Computed values

compound; system; theory; remark; result
initially bare rutile GeO2(110), after adsorbing 3.7 HBr per nm²; reaction HBr(g) → HBr(surface, split or whole), 1.07 nm² cell; RPBE//r²SCAN+rVV10; "not checked against measurements; sensitive to the slab's thickness"; "coverage-averaged reaction energy, 0 → this coverage -0.68 eV; incremental reaction energy, averaged from 2.8 per nm² up to this coverage 0.08 eV"
I adsorbed on clean InP(110), coverage 1.4 nm⁻²; reaction I(g) → I(surface), lateral cell area of 1.47 nm²; HSE06//r²SCAN+rVV10; r2SCAN+rVV10 missed its lab check on metals; coverage-averaged reaction energy, 0 → this coverage -1.97 eV
hydroxyl-terminated monoclinic-phase ZrO2(001) carrying 7.5 bridging OH groups per nm², after 1.9 OH groups per nm² were each replaced by one Cl; reaction OH(surface) + HCl(g) → Cl(surface) + H2O(g), lateral cell area of 1.07 nm²; HSE06//r²SCAN+rVV10; not checked against measurements; "coverage-averaged reaction energy, 0 → this coverage 0.00 eV; incremental reaction energy, averaged from 0.9 per nm² up to this coverage 0.01 eV"
hydroxylated α-Al2O3(1-102), with 4.1 terminal OH and 4.1 bridging OH per nm², after replacing 5.8 OH per nm² by Cl; reaction OH(surface) + HCl(g) → Cl(surface) + H2O(g), lateral cell area of 1.22 nm²; RPBE//r²SCAN+rVV10; "not checked against measurements; a rebuilt layer, which a real surface needn't reach; the starting surface has a lower form"; incremental reaction energy, averaged from 2.5 per nm² up to this coverage 0.26 eV
bare Nb(110) following nitrogen adsorption, 1.1 × 10¹⁴ cm⁻² N added; reaction N(g) → N(surface), lateral cell area of 0.92 nm²; RPBE//r²SCAN+rVV10; r2SCAN+rVV10 missed its lab check; coverage-averaged reaction energy, 0 → this coverage -7.39 eV
(10-10)-oriented β-Si3N4 with HBr adsorbed on its bare surface to an areal density of 3.0 nm⁻²; reaction HBr(g) → HBr(surface, split or whole), lateral cell area of 1.32 nm²; HSE06//r²SCAN+rVV10; "not checked against measurements; a rebuilt layer, which a real surface needn't reach"; "coverage-averaged reaction energy, 0 → this coverage -4.04 eV; incremental reaction energy, averaged from 2.3 per nm² up to this coverage -3.56 eV"
F-containing amorphous SiO2 (restructured, HF uptake of 5.5 molecules nm⁻²); reaction HF(g) → HF(surface, split or whole), lateral cell area of 1.45 nm²; rev-vdW-DF2//r²SCAN+rVV10; "not checked against measurements; a rebuilt layer, which a real surface needn't reach; one patch of a glass that a learned potential made"; incremental reaction energy, averaged from 4.1 per nm² up to this coverage -0.68 eV
(010)-oriented α-phase MoO3 (initially adsorbate-free) with 2 F substituted per O removed, at 5.4 O removed per nm²; reaction O(surface) + 2 HF(g) → 2 F(surface) + H2O(g), lateral cell area of 1.29 nm²; r²SCAN+rVV10; "not checked against measurements; a rebuilt layer, which a real surface needn't reach; the slab may be too thin"; incremental reaction energy, averaged from 3.1 per nm² up to this coverage -0.50 eV